## KNa3TiO4 (P-1, No. 2)
r2SCAN results
Ti–O nearest-neighbor distance: 1.82 Å
Na–O nearest-neighbor distance: 2.21 Å
K–O nearest-neighbor distance: 2.83 Å

## Cu6MoO8 (Pm-3, No. 200)
HSE06 results
max abs(m) in Mo atomic spheres: 1.26 μ_B
max abs(m) in Cu atomic spheres: 0.69 μ_B
max abs(m) in O atomic spheres: 0.19 μ_B

## CaScCr2O8 (I-4m2, No. 119)
r2SCAN+U results
real part of the relative permittivity at 633 nm: 5.9
optical dielectric constant (imaginary part, 633 nm): 0.43

## Heusler Fe2TiSb
r2SCAN results
Fe-site μ_spin magnitude (incl. SOC): 1.71 μ_B